Computed values

DFT-r2SCAN predicts that Cu₃MgGaGeO₆ (space group #5) has a calculated bandgap of 1.43 eV.

r²SCAN+rVV10 gives Li3Sc4O5 (space group P-3m1) an elastic shear modulus of 29 GPa and a modulus of elasticity in tension of 77 GPa.

DFT-r2SCAN gives ScZr₃Mn₂Al₆ intermetallic (space group #156) an elastic shear modulus of 89 GPa and a modulus of elasticity in tension of 208 GPa.

DFT-r2SCAN gives the (10-11) surface of La2CuAl3 (space group P6/mmm) a γ_surf of 1.06 J/m2.

DFT-r2SCAN gives GdAl₂₃Si₆O₄₈ (space group #6) a density ρ of 3.80 g/cm3, a decomposition energy ΔE_d (compound minus competing phases) of 80 meV per atom and a cohesive energy E_c of 6.40 eV per atom.

DFT-r2SCAN predicts that inverse spinel nickel gallate (space group #91) has a ΔH_f of -1.85 eV per atom.

DFT-r2SCAN predicts that yttrium(III) telluride (Y₂Te₃) (space group #166) has an elastic shear modulus of 12 GPa and a modulus of elasticity in tension of 29 GPa.

r²SCAN+rVV10 gives anosovite-type tantalum(V) nitride an elastic shear modulus of 109 GPa and a modulus of elasticity in tension of 286 GPa.

DD-r²SCANH with spin-orbit coupling gives the lithium copper telluride LiCuTe (space group #216) a DD-r2SCANH minimum direct gap minus fundamental gap of 0.00 eV.

r²SCAN+rVV10 gives Ti₃Cu₂ZnGa₆ intermetallic (space group #139) an average volume per atom of 14.5 A^3/atom.

DFT-r2SCAN gives the (0001) surface of AgHf3Ti6S18 (space group P-3m1) (slab: large) a r2SCAN-calculated fluorine adsorption energy ΔE_F of 0.09 eV.

DFT-r2SCAN predicts that the platinum tin silicide PtSnSi (space group #216) has a density ρ of 9.69 g/cm3, a decomposition energy ΔE_d (compound minus competing phases) of 171 meV per atom, a cohesive energy E_c of 4.82 eV per atom and a density of states at the Fermi level of 0.30 per eV per atom.

DFT-r2SCAN gives Ag₂₄TaO₄(PO₄)₇ (310) (space group #197) (remark: perhaps lowered by a distortion) a γ_surf of 0.58 J/m2.

r²SCAN+U gives manganese(III) oxide (Mn₂O₃) (space group #148) a B_0 of 177 GPa. Experiment gives Mn2O3 (phase not stated) a bulk modulus of 169.1 GPa.

DFT-r2SCAN predicts that the yttrium rhodium boride YRh₂B₂ (space group #70) has a magnetization M of 0.00 μB per atom.

DFT-r2SCAN predicts that the lithium copper arsenide LiCu₄As₂ (space group #166) has a calculated bandgap of 0.00 eV.

DFT-r2SCAN gives a (111) slab of rhodium vanadate (RhVO₄) (space group #63) a γ_surf of 1.34 J/m2.

DFT-r2SCAN predicts that the lead nickel oxide Pb₂Ni₂O₇ (space group #227) has a density ρ of 8.87 g/cm3, a decomposition energy ΔE_d (compound minus competing phases) of 69 meV per atom, a cohesive energy E_c of 4.11 eV per atom and a density of states at the Fermi level of 0.19 per eV per atom.

r²SCAN+D4 gives YB (space group R-3m) an average volume per atom of 17.1 A^3/atom.

r²SCAN+rVV10 predicts that CsSc₃Sb₂Te₂ (space group #166) has an average volume per atom of 29.9 A^3/atom.

r²SCAN+rVV10 gives CmIn31As32 (space group P-43m) (remark: the magnetic order is undecided) a max. atomic moment of 6.76 μB, a net magnetization of 0.04 T and an energetic preference for ferromagnetism over the lowest-lying alternative ordering of 0.0 meV per magnetic atom.

DFT-r2SCAN predicts that the nickel germanide Ni₇Ge₃ (space group #15) has a ΔH_f of -0.21 eV per atom.

r²SCAN+rVV10 gives the cesium magnesium antimonide CsMgSb (space group #129) a calculated bandgap of 1.12 eV.

DFT-r2SCAN predicts that the palladium zinc iodide Pd₅ZnI (space group #123) has a ΔH_f of -0.07 eV per atom.